Calculated properties

Crystal	Space group	System	Functional	Remark	Result
PbBi2Po2Te2	R-3m, rhombohedral	-	r2SCAN+rVV10	without LO-TO splitting	highest zone-center phonon frequency 134 cm-1
Pb2InTaO6 (lead indium tantalate)	R3, rhombohedral	-	a calculation of effective masses (r2SCAN on HSE06's structure, without spin-orbit coupling)	-	distance from the holes' edge to the other spin's 0.00 eV
FrRb2SnF7	P4/mbm	-	DFT-r2SCAN	-	net magnetic moment 0.00 μB/atom
LuBr	R-3m, rhombohedral	-	r2SCAN+rVV10	-	width of the hyperbolic range of photon energy 0.10 eV; chroma C* 6; lightness L* 60; redness a* -4; yellowness b* -5; least plasma energy over polarisations 0.79 eV
Cs2TeCl	C2/m, monoclinic	-	r2SCAN+rVV10	-	density 3.80 g/cm³; energy above competing phases 94 meV/atom; cohesive energy 2.97 eV/atom
ScRhP	P63/mmc	-	DFT-r2SCAN	-	density 5.98 g/cm³; energy above competing phases 173 meV/atom; cohesive energy 5.50 eV/atom; states at Fermi level 0.69 per eV per atom
CuGeSiP3	Cc, monoclinic	temperature: 300, doping: 20	scattering in proportion to the density of states in r2SCAN with spin-orbit coupling	-	Seebeck coefficient with 10²⁰ electrons per cm³ at 300 K, with scattering in proportion to the density of states -78 μV/K; Seebeck coefficient with 10²⁰ holes per cm³ at 300 K, with scattering in proportion to the density of states 120 μV/K
SrHfO3 (strontium hafnium oxide)	Cmcm, orthorhombic	-	DFT-PBE	-	volume 13.8 Å³/atom
Pb2SnF6	Pmc21, orthorhombic	-	DFT-HSE06	-	calculated band gap 4.67 eV
Nd2TiO2Se3	C2221, orthorhombic	-	DFT-r2SCAN	-	formation energy -2.60 eV/atom
NaZn4P3	R-3m, rhombohedral	-	DFT-r2SCAN	-	density-of-states mass of the electrons 1.58 mₑ; electron mass in the lightest direction 0.26 mₑ; electron mass in the heaviest direction 0.45 mₑ; electrons' distance to the next band at their edge 1.15 eV; density-of-states mass of the holes 1.09 mₑ; hole mass in the lightest direction 0.39 mₑ
TeS2 (tellurium disulfide)	C2, monoclinic	-	DFT-HSE06	-	calculated least direct gap 2.50 eV